DFT results

LAK run on ScAgAlSn [Pmmm], in the unit cell of ScAgGaSn finished: density of states within about 0.2 eV of the Fermi energy = 0.321 states/eV per atom, mean Fermi velocity ⟨v_F⟩ = 7.800 10⁵ m/s
DFT (PBEsol) run on Ti3Ru [Immm], +2% biaxial strain in the (001) plane, other dimensions held finished: density of states within about 0.2 eV of the Fermi energy = 1.132 states/eV per atom, mean Fermi velocity ⟨v_F⟩ = 2.605 10⁵ m/s, strain energy E_s = 13.50 meV per atom, average in-plane stress (tensile positive) = 6.742 GPa
r2SCAN+SOC run on BaCrF6 [R-3m] finished: density of states within about 0.2 eV of the Fermi energy = 0.631 states/eV per atom, maximum spin magnetic moment on a single atom = 1.999 μ_B, maximum absolute site-resolved orbital moment m_orb = 0.155 μ_B
optB88-vdW run on Cu3Au-type TiPt3 finished: density of states within about 0.2 eV of the Fermi energy = 0.479 states/eV per atom, mean Fermi velocity ⟨v_F⟩ = 2.396 10⁵ m/s
PBEsol+SOC run on 211 MAX phase Ta2AlC, under biaxial strain of -2.4% in the (10-10) plane finished: density of states within about 0.2 eV of the Fermi energy = 0.342 states/eV per atom
r2SCAN meta-GGA run on Ni3Si [I4/mmm] finished: density of states within about 0.2 eV of the Fermi energy = 0.595 states/eV per atom, mean Fermi velocity ⟨v_F⟩ = 3.868 10⁵ m/s, direction-averaged Drude plasma frequency = 5.372 eV, unscreened plasma energy in the basal plane = 4.424 eV, unscreened plasma frequency along c = 6.886 eV, direction-averaged resistivity scaling figure of merit (ρ_0λ) = 8.524 10⁻¹⁶ Ω m²
HSEsol run on ZrAuAl [P63/mmc], -1.5% [11-20] uniaxial strain finished: density of states within about 0.2 eV of the Fermi energy = 0.340 states/eV per atom, strain energy E_s = 2.718 meV per atom, σ (uniaxial, tension positive) = -3.450 GPa
r2SCAN meta-GGA run on SrPdCd4 [P-6m2] finished: density of states within about 0.2 eV of the Fermi energy = 0.497 states/eV per atom, direction-averaged Drude plasma frequency = 5.929 eV, unscreened plasma energy in the basal plane = 5.337 eV, unscreened plasma frequency along c = 6.962 eV, direction-averaged resistivity scaling figure of merit (ρ_0λ) = 12.36 10⁻¹⁶ Ω m², ρλ figure of merit for basal-plane transport = 14.56 10⁻¹⁶ Ω m²